Computed values

La$_{3}$ZnAlO$_{7}$ in No. 173 was studied in r²SCAN, where its enthalpy of formation equals -3.25 eV/atom.